Computed values

## Ta<sub>4</sub>C<sub>3</sub>As<sub>2</sub> (No. 164)
DFT (r2SCAN) results
formation energy: -0.51 eV per atom

## Ti<sub>4</sub>Ta<sub>3</sub>Hg<sub>2</sub>B<sub>12</sub> (No. 164)
DFT (r2SCAN) results
density: 9.68 g/cm³
energy above competing phases: 100 meV/atom
cohesive energy: 6.43 eV/atom
states at Fermi level: 0.29 per eV per atom

## Cd1 Co1 S2 (No. 122)
r²SCAN+rVV10 results
formation energy: -0.62 eV per atom

## Ta5N6 (P63/mcm), slab: large
RPBE results
adsorption energy of H by RPBE: -0.88 eV